r²SCAN+rVV10 gives monoclinic C6H2Cl3OTl (space group C2/c, no. 15) a stiffness matrix element C44 of 6.3 GPa, a stiffness matrix element C55 of 12.0 GPa, a stiffness matrix element C66 of 5.0 GPa, a stiffness matrix element C15 of 0.8 GPa, a stiffness matrix element C25 of 3.2 GPa and a stiffness matrix element C35 of -1.6 GPa.
r²SCAN+rVV10 gives monoclinic Ag2CdSiSe3S (space group Cm, no. 8) a stiffness matrix element C11 of 81.7 GPa, a stiffness matrix element C12 of 38.3 GPa, a stiffness matrix element C13 of 48.8 GPa, a stiffness matrix element C22 of 80.1 GPa, a stiffness matrix element C23 of 47.5 GPa and a stiffness matrix element C33 of 68.3 GPa.
r2SCAN gives monoclinic Na3NbO4 (space group C2/m, no. 12) a stiffness matrix element C11 of 161 GPa, a stiffness matrix element C12 of 49.4 GPa, a stiffness matrix element C13 of 30.4 GPa, a stiffness matrix element C22 of 151 GPa, a stiffness matrix element C23 of 25.8 GPa and a stiffness matrix element C33 of 153 GPa.
r2SCAN gives Rb2ThF6 (space group P-62m) a stiffness matrix element C11 of 70.7 GPa, a stiffness matrix element C12 of 36.4 GPa, a stiffness matrix element C13 of 23.3 GPa, a stiffness matrix element C33 of 125 GPa and a stiffness matrix element C44 of 15.9 GPa.
r2SCAN gives monoclinic Ag3GeSe2S2 (space group C2, no. 5) a stiffness matrix element C44 of 19.6 GPa, a stiffness matrix element C55 of 10.5 GPa, a stiffness matrix element C66 of 16.6 GPa, a stiffness matrix element C15 of -4.8 GPa, a stiffness matrix element C25 of -2.2 GPa and a stiffness matrix element C35 of 3.8 GPa.
r2SCAN predicts that NdZn (space group Pm-3m) has a stiffness matrix element C11 of 82.7 GPa, a stiffness matrix element C12 of 43.6 GPa and a stiffness matrix element C44 of 38.6 GPa.
r²SCAN+rVV10 predicts that La6SnAs2Se3 (space group C2/m) has a stiffness matrix element C11 of 151 GPa, a stiffness matrix element C12 of 23.3 GPa, a stiffness matrix element C13 of 25.9 GPa, a stiffness matrix element C22 of 118 GPa, a stiffness matrix element C23 of 64.5 GPa and a stiffness matrix element C33 of 111 GPa.
r2SCAN predicts that triclinic ThP4O12 (space group P-1, no. 2) has a stiffness matrix element C24 of -4.9 GPa, a stiffness matrix element C25 of -0.8 GPa, a stiffness matrix element C26 of 0.4 GPa, a stiffness matrix element C34 of 0.1 GPa, a stiffness matrix element C35 of -4.9 GPa and a stiffness matrix element C36 of 0.7 GPa.